Calculated properties

Q: What does DFT-PBEsol give for a Pd$_{\mathrm{Ru}}$ center in YRuIrSi$_{2}$ (I$\bar{4}$m2, No. 119) (11.1% Pd-doped)?
A: The electronic DOS in a window of about ±0.4 eV centered on the Fermi energy is 0.362 states/eV per atom.

Task: estimate the PET-OMat-S (machine-learned potential) result for the (10-11) surface of Rh2ZnSn4 (R-3m) (11.1 Å film).
Answer: surface energy γ 0.69 J/m^2

Task: estimate the WC result for a Vac$_{\mathrm{O}}^{0}$ center (site 8 of 12) in V$_{5}$O$_{12}$ (P1, No. 1) (34-site supercell, μ_O at the O-rich limit) (remark: doubtful: it includes the strain energy of another functional's geometry).
Answer: formation energy E$_{f}$ 3.16 eV

Task: estimate the hybrid DFT (HSE06) result for Ag$_{2}$InBS$_{4}$ (I$\bar{4}$, No. 82).
Answer: enthalpy of formation -0.44 eV atom⁻¹

Q: What does hybrid DFT (HSE06) give for the LaMn$_{2}$SiN(100) surface (Cmcm, No. 63) (film thickness 5.7 Å) (remark: not the ground state)?
A: The electronic DOS in a window of about ±0.2 eV centered on the Fermi energy is 0.307 states/eV per atom, the spin polarization near the Fermi level is 14.03 % and the largest local magnetic moment (spin contribution) is 3.126 Bohr magnetons.

Task: estimate the DFT (r2SCAN) result for Mg$_{4}$MnSTe$_{4}$ (I$\bar{4}$, No. 82).
Answer: largest local magnetic moment (spin contribution) 4.451 Bohr magnetons

Q: What does r²SCAN+SOC give for the Nb$_{4}$VGa$_{3}$(101) surface (I4/mcm, No. 140) (film thickness 8.9 Å)?
A: The work function Φ is 4.05 eV.

Q: What does hybrid DFT (HSE06) give for the (10-11) surface of Sr4S3 (R-3m) (10.9 Å film)?
A: The work function Φ is 3.43 eV.

Task: estimate the DFT (r2SCAN) result for the InGaNAs(010) surface (Cm, No. 8) (film thickness 3.7 Å).
Answer: average distance from each atom to its closest neighbor 2.046 Å, z$_{max}$ − z$_{min}$ of the slab's atomic positions 3.505 Å and smallest interatomic separation 1.846 Å

Task: estimate the mTASK result for a Sb$_{\mathrm{Nb}}$ center in a sheet of niobium oxide dibromide (1 out of 8).
Answer: electron affinity χ 4.83 eV

Q: What does DFT-PBEsol give for a Zn$_{\mathrm{Ga}}$ center in CaRh$_{2}$GaGe (I4mm, No. 107) (1 out of 5)?
A: The electronic DOS in a window of about ±0.4 eV centered on the Fermi energy is 0.418 states/eV per atom.

Q: What does hybrid DFT (HSE06) give for B substituting for Cu in La2Cu2O5 (Pbam) (1 in 8)?
A: The electronic DOS in a window of about ±0.4 eV centered on the Fermi energy is 0.120 states/eV per atom.

Task: estimate the SCAN+rVV10 result for CsCdTlCl$_{6}$ (P312, No. 149) (remark: doubtful: it includes the strain energy of another functional's geometry).
Answer: enthalpy of formation -1.37 eV atom⁻¹

Q: What does PET-MAD-S 1.6 (machine-learned potential) give for the (100) surface of PdAu4In (C2/m) (17.4 Å film)?
A: The surface energy γ is 1.05 J/m^2.

Q: What does DFT-PBEsol give for W$_{4}$Mo$_{4}$CoNi (P1, No. 1)?
A: The electronic DOS in a window of about ±0.4 eV centered on the Fermi energy is 0.995 states/eV per atom, the spin polarization near the Fermi level is -3.94 %, the largest local magnetic moment (spin contribution) is 1.221 Bohr magnetons and the alloy formation enthalpy from the Cm parent compounds W$_{2}$Mo$_{2}$Co and W$_{2}$Mo$_{2}$Ni is -1.738 meV atom⁻¹.

Task: estimate the HSEsol result for the Ag$_{3}$Cu(11$\bar{2}$0) surface (P$\bar{6}$m2, No. 187) (film thickness 5.6 Å).
Answer: electronic DOS in a window of about ±0.2 eV centered on the Fermi energy 0.312 states/eV per atom